ordered Si0.5Ge0.5 in P-6m2
functional: DFT (r2SCAN)
enthalpy of formation: 0.03 eV/atom

Pt in Fm-3m, at p = 2.5 GPa
functional: DFT-PBE
DOS within ~0.2 eV of EF: 1.756 states/eV per atom
average Fermi velocity: 4.354 10⁵ m/s

Zr2TiN3 in P-3m1
functional: DFT (r2SCAN)
V/N: 11.2 Å³ per atom

Mg3Lu2Sc in P-3m1
functional: DFT (LDA)
enthalpy of formation: -0.01 eV/atom